Computed values

Al2SiO5 (space group Cmcm) | DFT (r2SCAN) | energy relative to the Pnma structure: 105.1 meV/atom
PtGe (space group P63/mmc) | MS2 (remark: doubtful: it includes the strain energy of another functional's geometry) | energy relative to the Pnma structure: 49.98 meV/atom